DFT results

MgZrCu<sub>4</sub> (F-43m, no. 216) | GGA-PBEsol | density of states within about 0.2 eV of the Fermi level: 0.442 states/eV per atom | shear modulus (Hill average): 63.20 GPa | Young's modulus (Hill average): 163.4 GPa | elastic constant C11: 196.4 GPa | elastic constant C12: 98.63 GPa | elastic constant C44: 75.02 GPa
TiAuAl (Immm, no. 71) | BEEF-vdW | density of states within about 0.2 eV of the Fermi level: 0.901 states/eV per atom | energy relative to the F-43m structure: -97.40 meV/atom
HfSnS<sub>3</sub>Te (P3m1, no. 156) | rVV10 | density of states within about 0.2 eV of the Fermi level: 0.363 states/eV per atom | shear modulus (Hill average): 13.51 GPa | Young's modulus (Hill average): 35.64 GPa | elastic constant C11: 90.64 GPa | elastic constant C12: 29.53 GPa | elastic constant C13: 14.43 GPa
Sc2RhPt (P4/mmm) | r2SCAN+rVV10 | density of states within about 0.2 eV of the Fermi level: 0.476 states/eV per atom | mean Fermi velocity: 6.064 10⁵ m/s
ZrNi<sub>4</sub>Ag (F-43m, no. 216), biaxially strained by +2.4% in the (001) plane | MN12-SX | density of states within about 0.2 eV of the Fermi level: 0.326 states/eV per atom
Nb<sub>6</sub>Ga<sub>2</sub>C (P4/mmm, no. 123) | LDA | density of states within about 0.2 eV of the Fermi level: 0.660 states/eV per atom
AuCu<sub>2</sub>Sn (I-4m2, no. 119) | GGA-PBEsol | density of states within about 0.2 eV of the Fermi level: 0.275 states/eV per atom | shear modulus (Hill average): 22.36 GPa | Young's modulus (Hill average): 63.42 GPa | elastic constant C11: 148.8 GPa | elastic constant C12: 122.2 GPa | elastic constant C13: 113.5 GPa
W<sub>2</sub>CSi (Pmn2<sub>1</sub>, no. 31) | HSE06 | density of states within about 0.2 eV of the Fermi level: 0.345 states/eV per atom
La<sub>3</sub>RuZn<sub>2</sub> (P4/mmm, no. 123), biaxially strained by -1.6% in the (001) plane | HISS | density of states within about 0.2 eV of the Fermi level: 0.783 states/eV per atom | energy relative to the unstrained cell: 3.076 meV/atom | mean in-plane stress, positive in tension: -1.362 GPa
RuPt (P-3m1) | HSE06 | density of states within about 0.2 eV of the Fermi level: 0.954 states/eV per atom | mean Fermi velocity: 5.068 10⁵ m/s
TaW<sub>2</sub>MoP<sub>4</sub> (P3m1, no. 156) | LDA | density of states within about 0.2 eV of the Fermi level: 0.418 states/eV per atom
V<sub>2</sub>IrC (R3m, no. 160) | GGA-PBEsol | density of states within about 0.2 eV of the Fermi level: 0.584 states/eV per atom | mean Fermi velocity: 3.083 10⁵ m/s
Mg<sub>3</sub>Ca (Pm-3m, no. 221), in the unit cell of Mg<sub>3</sub>Y | HSE06 | density of states within about 0.2 eV of the Fermi level: 0.499 states/eV per atom
V3S2Se3Te (Cm) | rVV10 | density of states within about 0.2 eV of the Fermi level: 0.477 states/eV per atom | spin polarisation near the Fermi level: -58.96 % | largest spin moment on one atom: 0.791 μB
Ru<sub>2</sub>PtCuAl<sub>4</sub> (C222, no. 21) | GGA-PBEsol | density of states within about 0.2 eV of the Fermi level: 0.603 states/eV per atom | shear modulus (Hill average): 73.13 GPa | Young's modulus (Hill average): 194.3 GPa | Poisson's ratio (Hill average): 0.329 | longitudinal speed of sound in a polycrystal: 5.738 km/s | transverse speed of sound in a polycrystal: 2.899 km/s
BaCu<sub>3</sub>O<sub>4</sub> (Cmmm, no. 65) | PBEsol+SOC | density of states within about 0.2 eV of the Fermi level: 0.323 states/eV per atom | largest spin moment on one atom: 0.215 μB | largest orbital moment on one atom, in size: 0.011 μB
Y<sub>2</sub>RuZn<sub>2</sub> (I4/mmm, no. 139) | HSE06 (remark: doubtful) | density of states within about 0.2 eV of the Fermi level: 0.319 states/eV per atom
L12 Ag<sub>3</sub>In, -0.5% uniaxial strain parallel to [111] | HSE06 | density of states within about 0.2 eV of the Fermi level: 0.244 states/eV per atom | mean Fermi velocity: 14.25 10⁵ m/s
W<sub>2</sub>SnP (P4mm, no. 99) | PBEsol+SOC | density of states within about 0.2 eV of the Fermi level: 0.562 states/eV per atom | mean Fermi velocity: 3.550 10⁵ m/s
HfZr2N (C2), -1% uniaxial strain along [100] | HSE06 | density of states within about 0.2 eV of the Fermi level: 0.234 states/eV per atom | energy relative to the unstrained cell: 1.142 meV/atom | uniaxial stress, positive in tension: -1.982 GPa
Fe<sub>3</sub>PdP (Pm-3m, no. 221) | rVV10 | density of states within about 0.2 eV of the Fermi level: 1.226 states/eV per atom | spin polarisation near the Fermi level: -73.03 % | largest spin moment on one atom: 2.385 μB
Y2FeZnO6 (R-3), on the lattice of La2FeZnO6 | mBEEF | density of states within about 0.2 eV of the Fermi level: 0.770 states/eV per atom | spin polarisation near the Fermi level: -48.79 % | largest spin moment on one atom: 2.711 μB
PtGeTe (Pmn2<sub>1</sub>, no. 31) | GGA-PBEsol | density of states within about 0.2 eV of the Fermi level: 0.166 states/eV per atom | shear modulus (Hill average): 54.51 GPa | Young's modulus (Hill average): 141.7 GPa | Drude plasma energy (mean over directions): 2.261 eV | resistivity times mean free path, ρλ (mean over directions): 57.25 10⁻¹⁶ Ω m² | Poisson's ratio (Hill average): 0.299
LaRu<sub>2</sub>Al<sub>2</sub>B (P4/mmm, no. 123) | SCAN | density of states within about 0.2 eV of the Fermi level: 0.334 states/eV per atom
HfTiAu<sub>2</sub> (P4mm, no. 99) | WC | density of states within about 0.2 eV of the Fermi level: 0.511 states/eV per atom | mean Fermi velocity: 4.438 10⁵ m/s
MoV<sub>2</sub>S<sub>6</sub> (R-3, no. 148) | rVV10 | density of states within about 0.2 eV of the Fermi level: 0.636 states/eV per atom
InGa3BAs5 (R3m) | HSE03 | density of states within about 0.2 eV of the Fermi level: 0.024 states/eV per atom
Cr2Mn3Al (P4/mmm), at 10 GPa | HSE06 | density of states within about 0.2 eV of the Fermi level: 0.224 states/eV per atom
Sc2VZn (P4/mmm) | LDA (remark: not the ground state; doubtful) | density of states within about 0.2 eV of the Fermi level: 1.284 states/eV per atom | mean Fermi velocity: 2.153 10⁵ m/s
HfPdAgAl (F-43m), on the lattice of HfPdAgIn | GGA-PBEsol | density of states within about 0.2 eV of the Fermi level: 0.423 states/eV per atom | mean Fermi velocity: 5.181 10⁵ m/s | Drude plasma energy (mean over directions): 4.213 eV | resistivity times mean free path, ρλ (mean over directions): 15.57 10⁻¹⁶ Ω m²
MgSc2Ni (P4/mmm) | HSE03+SOC | density of states within about 0.2 eV of the Fermi level: 0.611 states/eV per atom | mean Fermi velocity: 5.030 10⁵ m/s
La<sub>2</sub>AsSe (P4/mmm, no. 123) | r2SCAN+D3(BJ) | density of states within about 0.2 eV of the Fermi level: 0.379 states/eV per atom | mean Fermi velocity: 6.833 10⁵ m/s